DFT results

DFT-LDA predicts that MoW2Rh5 intermetallic (Amm2) (remark: doubtful: it includes the strain energy of another functional's geometry) has an energy of mixing ΔE_mix (reference states: Mo3Rh5 and W3Rh5, both in space group Amm2) of -7.424 meV atom⁻¹.